We ran DFT-r2SCAN on Sr2CaGe2 in P4/mbm and found that its number of interstitial electrons per formula unit is 0.26.

When CaWO4 in No. 141 is calculated with r2SCAN+SOC, the valence-band spin-splitting energy is 0.00 meV, the k-linear spin-splitting coefficient of the valence band is 0.00 eV Å, the conduction-band spin splitting is 0.00 meV and the conduction-band spin-splitting constant α is 0.00 eV Å.

When ScPd3In2 in P-3m1 is calculated with DFT-r2SCAN, the ρλ figure of merit along the worst transport axis is 16.0 ×10⁻¹⁶ Ω m².

When Al2Si2O5(OH)4 in Cc is calculated with r2SCAN+rVV10, the density of states effective mass of holes is 17 mₑ, the effective valence band density of states (300 K) is 1.7e+21 cm⁻³ and the energy spacing of the two uppermost valence bands is 0.00 eV.

We ran r2SCAN+rVV10 shifted to the HSE06 gap on NbF5 in No. 62 and found that its absorption threshold for vertical transitions at α = 1 μm⁻¹ is 7.04 eV, its calculated excess of the optical onset over the energy gap is 0.03 eV, its absorption threshold for vertical transitions at α = 10 μm⁻¹ is 7.88 eV, its 589 nm absorption coefficient due to k-conserving transitions is 0.00 per μm and its ideal solar cell efficiency for a 0.5 μm thick absorber with direct absorption only is 0.0 %.

We ran DFT-r2SCAN on NiCu6Au12 in No. 148 and found that its Ni 3d orbital occupancy per atom is 9.0, its occupied Ni 3d band center relative to the Fermi level is -0.97 eV, its Cu 3d orbital occupancy per atom is 9.8, its occupied Cu 3d band center relative to the Fermi level is -2.43 eV, its Au 5d orbital occupancy per atom is 9.7 and its occupied Au 5d band center relative to the Fermi level is -4.68 eV.

We ran r2SCAN+rVV10 on Ag(PF6)2 in No. 2 and found that its mean Bader effective charge Q_B of Ag is 1.37 e, its mean Bader effective charge Q_B of P is 3.98 e and its mean Bader effective charge Q_B of F is -0.78 e.

We ran r2SCAN+rVV10 on Rb2KAlAs2 in No. 72 and found that its rigidity modulus is 12.0 GPa, its Young's modulus of elasticity is 29.9 GPa, its Poisson's ratio is 0.25, its crystal density is 3.35 g/cc, its bulk modulus is 18.9 GPa and its universal anisotropy factor A_U is 0.50.